Ti2MoAl in Fm-3m; PBEsol, fully quasi-harmonic; direction-averaged CLTE (PBEsol, full QHA, T = 300 K): 7.5 10⁻⁶/K
RbOH in #36; PBEsol, fully quasi-harmonic; direction-averaged CLTE (PBEsol, full QHA, T = 300 K): 72.6 10⁻⁶/K
Sr2PmAlO5 in P4mm; PBEsol, fully quasi-harmonic; direction-averaged CLTE (PBEsol, full QHA, T = 300 K): 12.4 10⁻⁶/K
B2 TbTl; PBEsol; direction-averaged CLTE (PBEsol, full QHA, T = 300 K): 17.7 10⁻⁶/K; fraction of the positive thermal expansion canceled by negative-Grüneisen modes at 300 K (PBEsol): 0.0 %; mean linear CTE mismatch vs 21 × 10⁻⁶/K at 300 K (PBEsol): 5.0 10⁻⁶/K
LiPd$_2$Ga$_3$ in #164; PBEsol; direction-averaged CLTE (PBEsol, full QHA, T = 300 K): 21.5 10⁻⁶/K; fraction of the positive thermal expansion canceled by negative-Grüneisen modes at 300 K (PBEsol): 0.0 %; bulk modulus at 0 K times the square of the mean linear thermal expansion coefficient at 300 K (PBEsol): 39.1 J/(m³ K²)
Ca$_3$Mg$_3$CuTl$_2$ in #189; PBEsol; direction-averaged CLTE (PBEsol, full QHA, T = 300 K): 22.1 10⁻⁶/K; fraction of the positive thermal expansion canceled by negative-Grüneisen modes at 300 K (PBEsol): 2 %; adiabatic dT/dP at T = 300 K (DFT-PBEsol): 11.0 K/GPa
Ga$_3$Al$_2$SiSb$_4$ in #5; PBEsol; direction-averaged CLTE (PBEsol, full QHA, T = 300 K): 5.2 10⁻⁶/K; fraction of the positive thermal expansion canceled by negative-Grüneisen modes at 300 K (PBEsol): 36 %
ZrOsSb in #216; PBEsol, fully quasi-harmonic; direction-averaged CLTE (PBEsol, full QHA, T = 300 K): 7.8 10⁻⁶/K
Y2CuAg2 in I4/mmm; PBEsol; direction-averaged CLTE (PBEsol, full QHA, T = 300 K): 15.6 10⁻⁶/K; fraction of the positive thermal expansion canceled by negative-Grüneisen modes at 300 K (PBEsol): 3 %; mean linear CTE mismatch vs 21 × 10⁻⁶/K at 300 K (PBEsol): 6.7 10⁻⁶/K
La$_3$Th in #221; PBEsol; direction-averaged CLTE (PBEsol, full QHA, T = 300 K): 9.2 10⁻⁶/K; fraction of the positive thermal expansion canceled by negative-Grüneisen modes at 300 K (PBEsol): 5 %
Tb$_2$HgTl$_3$ in #65; PBEsol; direction-averaged CLTE (PBEsol, full QHA, T = 300 K): 21.7 10⁻⁶/K; proportion of the positive thermal expansion contribution cancelled by negative-Grüneisen phonons at 300 K in PBEsol: 0.0 %
LiRh2Sb in Fm-3m; PBEsol; direction-averaged CLTE (PBEsol, full QHA, T = 300 K): 10.9 10⁻⁶/K; proportion of the positive thermal expansion contribution cancelled by negative-Grüneisen phonons at 300 K in PBEsol: 0.0 %
ScB2C2 in Pbcn; PBEsol; direction-averaged CLTE (PBEsol, full QHA, T = 300 K): 4.7 10⁻⁶/K; fraction of the positive thermal expansion canceled by negative-Grüneisen modes at 300 K (PBEsol): 0.0 %
Pr$_2$MgGe$_2$ in #127; PBEsol; direction-averaged CLTE (PBEsol, full QHA, T = 300 K): 12.5 10⁻⁶/K; fraction of the positive thermal expansion canceled by negative-Grüneisen modes at 300 K (PBEsol): 0.0 %; mean linear CTE mismatch vs 21 × 10⁻⁶/K at 300 K (PBEsol): 9.1 10⁻⁶/K
Th$_2$CN in #141; PBEsol; direction-averaged CLTE (PBEsol, full QHA, T = 300 K): 5.9 10⁻⁶/K; fraction of the positive thermal expansion canceled by negative-Grüneisen modes at 300 K (PBEsol): 2 %; thermal pressure coefficient (∂P/∂T)_V over 300–1000 K (PBEsol): 2.97 MPa/K
CaZn in #221; PBEsol; direction-averaged CLTE (PBEsol, full QHA, T = 300 K): 23.9 10⁻⁶/K; fraction of the positive thermal expansion canceled by negative-Grüneisen modes at 300 K (PBEsol): 0.0 %; magnitude of the PBEsol isochoric thermal pressure coefficient γ$_V$ at 300 K: 2.35 MPa/K
LaB$_2$C$_2$ in #127; PBEsol; direction-averaged CLTE (PBEsol, full QHA, T = 300 K): 5.3 10⁻⁶/K; fraction of the positive thermal expansion canceled by negative-Grüneisen modes at 300 K (PBEsol): 1 %
Al2BC in R-3m; PBEsol, fully quasi-harmonic; direction-averaged CLTE (PBEsol, full QHA, T = 300 K): 17.0 10⁻⁶/K
Mg$_5$Ga$_2$Pb in #140; PBEsol; direction-averaged CLTE (PBEsol, full QHA, T = 300 K): 22.8 10⁻⁶/K; fraction of the positive thermal expansion canceled by negative-Grüneisen modes at 300 K (PBEsol): 0.0 %; adiabatic dT/dP at T = 300 K (DFT-PBEsol): 9.9 K/GPa
NdGaSb2 in I-42d; PBEsol; direction-averaged CLTE (PBEsol, full QHA, T = 300 K): 12.6 10⁻⁶/K; fraction of the positive thermal expansion canceled by negative-Grüneisen modes at 300 K (PBEsol): 1 %
ZrRhBi in #216; PBEsol, fully quasi-harmonic; direction-averaged CLTE (PBEsol, full QHA, T = 300 K): 8.1 10⁻⁶/K
TaSb$_2$ in #12; PBEsol, fully quasi-harmonic; direction-averaged CLTE (PBEsol, full QHA, T = 300 K): 7.9 10⁻⁶/K
RhAs in #62; PBEsol, fully quasi-harmonic; direction-averaged CLTE (PBEsol, full QHA, T = 300 K): 10.9 10⁻⁶/K
Pd$_3$Tl$_2$Te$_2$ in #166; PBEsol, fully quasi-harmonic; direction-averaged CLTE (PBEsol, full QHA, T = 300 K): 24.6 10⁻⁶/K